Computed values

orthorhombic GdZn<sub>2</sub> (Imma, no. 74)
functional: r2SCAN meta-GGA
volume-specific absorption cross-section σ<sub>abs</sub>/V of a small sphere in H₂O (400–700 nm): 23 μm²/μm³
volume-specific absorption cross-section σ<sub>abs</sub>/V of a small sphere in H₂O (700–1350 nm): 5.9 μm²/μm³

tetragonal Y<sub>2</sub>Pt<sub>3</sub>AgSi<sub>4</sub> (P-4m2, no. 115)
functional: r2SCAN meta-GGA
hyperbolic bandwidth: 0.00 eV
interband ε<sub>2</sub> averaged over 800–2500 nm: 24

La2CoPd3As4 (P-4m2)
functional: r2SCAN meta-GGA
NN Pd–As separation: 2.50 Å
NN Co–As separation: 2.54 Å
NN La–Co separation: 3.30 Å

tetragonal La<sub>4</sub>YGa<sub>5</sub> (P4/mmm, no. 123)
functional: r2SCAN meta-GGA
imaginary dielectric function ε<sub>2</sub> (interband only) at 0.5 eV: 18
imaginary dielectric function ε<sub>2</sub> (interband only) at 0.75 eV: 32
imaginary dielectric function ε<sub>2</sub> (interband only) at 1 eV: 46
imaginary dielectric function ε<sub>2</sub> (interband only) at 1.25 eV: 47
imaginary dielectric function ε<sub>2</sub> (interband only) at 1.5 eV: 38
imaginary dielectric function ε<sub>2</sub> (interband only) at 2 eV: 25